First-principles data

[PBEsol] cubic Laves phase LaAl2 (Fd-3m) (remark: without LO-TO splitting): highest optical phonon frequency at Γ = 329 cm-1